DFT results

trigonal CN2Zr3 [P-3m1], Ta-for-Zr substitution (Ta_{Zr}) (next to 3 C and 3 N), substitution level 1/12 by PBE => density of states within about 0.4 eV of the Fermi energy 0.313 states/eV per atom
Mo3NiB3 [Cmcm] by AM05 => density of states within about 0.4 eV of the Fermi energy 0.385 states/eV per atom